DFT results

* monoclinic BrCl4HfITl2 [Cm]: GGA-PBEsol mean distance from Br to its nearest neighbour 2.599 Å, mean distance from I to its nearest neighbour 2.879 Å